{"formula": "Ba2Au", "sg": "C2/m", "xc": "DFT (PBEsol)", "volume [Å³/atom]": 39.1}
{"formula": "BeCN₂", "sg": "I4̄m2, tetragonal", "case": "under 5 GPa", "xc": "HSE06 hybrid DFT", "volume [Å³/atom]": 9.1}
{"formula": "Ga₃ScO₆", "sg": "R3̄, rhombohedral", "xc": "MACE-MPA-0 (machine-learned potential)", "volume [Å³/atom]": 10.9}
{"formula": "Y₂ZnIn", "sg": "Fm3̄m, cubic", "xc": "r2SCAN meta-GGA", "volume [Å³/atom]": 24.7}
{"formula": "GdNi₄In", "sg": "F4̄3m, cubic", "xc": "SCAN+rVV10", "volume [Å³/atom]": 14.0}
{"formula": "WFe₃Si₂", "sg": "P4/mmm, tetragonal", "case": "-0.75% uniaxial deformation along [100]", "xc": "r2SCAN meta-GGA", "volume [Å³/atom]": 11.0}
{"formula": "Ca₃GaO", "sg": "Pm3̄m, cubic", "case": "+0.8% biaxial strain parallel to (001)", "xc": "HSEsol", "remark": "doubtful: the k-mesh, or the interpolation on it, may be too coarse", "volume [Å³/atom]": 21.6}
{"formula": "ScAg₅", "sg": "P4/mmm, tetragonal", "xc": "PET-OMat-S (machine-learned potential)", "volume [Å³/atom]": 18.6}